Calculated properties

compound, symmetry, functional, remark, result
TiCo₆Si₆, "P6/mmm, hexagonal", MACE-MPA-0 (machine-learned potential), -, elastic constant C44 89.84 GPa; Poisson's ratio (Hill average) 0.276; longitudinal speed of sound in a polycrystal 7.373 km/s; transverse speed of sound in a polycrystal 4.101 km/s; elastic Debye temperature 596.0 K
MgRuNiAl, "F4̄3m, cubic", GGA-PBEsol, -, elastic constant C44 104.1 GPa; Poisson's ratio (Hill average) 0.264; longitudinal speed of sound in a polycrystal 6.390 km/s; transverse speed of sound in a polycrystal 3.621 km/s; elastic Debye temperature 508.4 K
Mg3La3Ir2Au, P-62m, PET-OMAD-S (machine-learned potential), -, elastic constant C44 30.74 GPa; Poisson's ratio (Hill average) 0.338; longitudinal speed of sound in a polycrystal 3.549 km/s; transverse speed of sound in a polycrystal 1.758 km/s; elastic Debye temperature 208.0 K
Hg₂Zn₂SeTe₃, "P3m1, trigonal", GGA-PBEsol, -, elastic constant C44 14.88 GPa; Poisson's ratio (Hill average) 0.335; longitudinal speed of sound in a polycrystal 3.191 km/s; transverse speed of sound in a polycrystal 1.589 km/s; elastic Debye temperature 171.3 K
Ti2TaGe, P4/mmm, PET-MAD-S 1.6 (machine-learned potential), -, elastic constant C44 74.72 GPa; Poisson's ratio (Hill average) 0.343
MgPdGa, "P6̄2m, hexagonal", SevenNet-0 (machine-learned potential), -, elastic constant C44 25.61 GPa; Poisson's ratio (Hill average) 0.399; longitudinal speed of sound in a polycrystal 4.055 km/s; transverse speed of sound in a polycrystal 1.662 km/s; elastic Debye temperature 218.5 K
Ag₃Cu₄, "R3, rhombohedral", PET-OMAD-S (machine-learned potential), -, elastic constant C44 28.28 GPa; Poisson's ratio (Hill average) 0.386
Li₃Hg₂In₃Se₈, "P4̄, tetragonal", HSE, -, elastic constant C44 23.09 GPa; Poisson's ratio (Hill average) 0.317; longitudinal speed of sound in a polycrystal 3.280 km/s; transverse speed of sound in a polycrystal 1.698 km/s; elastic Debye temperature 188.4 K
Hf₄MoPd₃, "P4/mmm, tetragonal", PET-OMAD-S (machine-learned potential), -, elastic constant C44 53.76 GPa; Poisson's ratio (Hill average) 0.404; longitudinal speed of sound in a polycrystal 3.791 km/s; transverse speed of sound in a polycrystal 1.524 km/s; elastic Debye temperature 197.0 K
CaMg₂CdTe₄, "I4/mmm, tetragonal", GGA-PBEsol, -, elastic constant C44 23.73 GPa; highest zone-centre vibration of the computed cell 210.3 cm⁻¹; Poisson's ratio (Hill average) 0.264; longitudinal speed of sound in a polycrystal 3.980 km/s; transverse speed of sound in a polycrystal 2.253 km/s; elastic Debye temperature 246.4 K
La₂Pd₃Zn₆, "P6̄2m, hexagonal", PET-OMat-S (machine-learned potential), -, elastic constant C44 15.05 GPa; Poisson's ratio (Hill average) 0.395; longitudinal speed of sound in a polycrystal 3.495 km/s; transverse speed of sound in a polycrystal 1.454 km/s; elastic Debye temperature 181.5 K
BaNiAuP, "P4/nmm, tetragonal", PET-OMat-S (machine-learned potential), -, elastic constant C44 15.82 GPa; Poisson's ratio (Hill average) 0.326; longitudinal speed of sound in a polycrystal 3.477 km/s; transverse speed of sound in a polycrystal 1.767 km/s; elastic Debye temperature 209.8 K
RhSn2, Fm-3m, GGA-PBEsol, -, elastic constant C44 31.96 GPa; Poisson's ratio (Hill average) 0.365; longitudinal speed of sound in a polycrystal 4.229 km/s; transverse speed of sound in a polycrystal 1.949 km/s; elastic Debye temperature 236.9 K
Ti2WP2, P4/mbm, PET-OMAD-S (machine-learned potential), -, elastic constant C44 118.1 GPa; Poisson's ratio (Hill average) 0.267; longitudinal speed of sound in a polycrystal 6.202 km/s; transverse speed of sound in a polycrystal 3.497 km/s; elastic Debye temperature 484.0 K
Ca₃AuIn₃Si₂, "P6̄2m, hexagonal", PET-MAD-S 1.6 (machine-learned potential), -, elastic constant C44 42.91 GPa; highest zone-centre vibration of the computed cell 256.9 cm⁻¹; Poisson's ratio (Hill average) 0.224; longitudinal speed of sound in a polycrystal 4.358 km/s; transverse speed of sound in a polycrystal 2.600 km/s; elastic Debye temperature 301.0 K
Ti₂V₂Mn, "I4/mmm, tetragonal", MACE-MPA-0 (machine-learned potential), -, elastic constant C44 27.43 GPa; Poisson's ratio (Hill average) 0.359
Ni₂AgSn₄, "R3̄m, rhombohedral", PET-OMat-S (machine-learned potential), -, elastic constant C44 33.52 GPa; Poisson's ratio (Hill average) 0.312; longitudinal speed of sound in a polycrystal 3.792 km/s; transverse speed of sound in a polycrystal 1.981 km/s; elastic Debye temperature 241.0 K
Pt₂Ni₃Cu, "P4/mmm, tetragonal", r²SCAN, doubtful, elastic constant C44 134.0 GPa; Poisson's ratio (Hill average) 0.317; longitudinal speed of sound in a polycrystal 4.875 km/s; transverse speed of sound in a polycrystal 2.526 km/s; elastic Debye temperature 363.7 K
LaAuPH, "P3m1, trigonal", GGA-PBEsol, -, elastic constant C44 60.26 GPa; Poisson's ratio (Hill average) 0.261; longitudinal speed of sound in a polycrystal 4.317 km/s; transverse speed of sound in a polycrystal 2.454 km/s; elastic Debye temperature 315.6 K
BaPdAg₂In₄, "R3̄m, rhombohedral", GGA-PBEsol, -, elastic constant C44 22.75 GPa; Poisson's ratio (Hill average) 0.345; longitudinal speed of sound in a polycrystal 3.224 km/s; transverse speed of sound in a polycrystal 1.569 km/s; elastic Debye temperature 182.6 K
V5IrGa2, I4/mmm, SevenNet-0 (machine-learned potential), doubtful: it relaxed to a cell whose proportions differ from the given one's by over 8%, elastic constant C44 45.24 GPa; highest zone-centre vibration of the computed cell 242.7 cm⁻¹; Poisson's ratio (Hill average) 0.410; longitudinal speed of sound in a polycrystal 5.250 km/s; transverse speed of sound in a polycrystal 2.045 km/s; elastic Debye temperature 287.4 K
TaNb₂Co₉, "R3̄m, rhombohedral", MACE-MPA-0 (machine-learned potential), -, elastic constant C44 83.34 GPa; Poisson's ratio (Hill average) 0.315; longitudinal speed of sound in a polycrystal 5.972 km/s; transverse speed of sound in a polycrystal 3.102 km/s; elastic Debye temperature 448.9 K
Hf₂As, "P6̄2m, hexagonal", PET-OMAD-S (machine-learned potential), -, elastic constant C44 79.43 GPa; Poisson's ratio (Hill average) 0.307; longitudinal speed of sound in a polycrystal 4.032 km/s; transverse speed of sound in a polycrystal 2.129 km/s; elastic Debye temperature 266.7 K
Ga₂GeSe, "I4̄2d, tetragonal", PET-OMAD-S (machine-learned potential), -, elastic constant C44 35.58 GPa; Poisson's ratio (Hill average) 0.283; longitudinal speed of sound in a polycrystal 4.221 km/s; transverse speed of sound in a polycrystal 2.322 km/s; elastic Debye temperature 268.8 K